Computed values

| formula | system | method | remark | segregation energy from an interstitial site in bulk Cu (negative if bound) [eV] |
|---|---|---|---|---|
| O-doped Σ9 (221)[1-10] symmetric tilt grain boundary of fcc Cu | substituting for Cu in the grain-boundary plane, one solute per 0.77 nm² of GB area | r2SCAN meta-GGA | this method missed its lab check | -0.64 |